{"formula": "clean Si(001)-2×1, with one Sn atom in the nearest like top site that isn't bonded to the site", "case": "reaction Si2H6(g) → Si2H5* + H* (dissociative adsorption) at the two atoms of one dimer (bare Si and bare Si), 2.36 nm² cell", "xc": "r²SCAN+rVV10", "remark": "not checked against measurements", "E_ads before reaction (negative = bound) [eV]": -0.63, "energy of the product relative to the separated reactants [eV]": -2.48}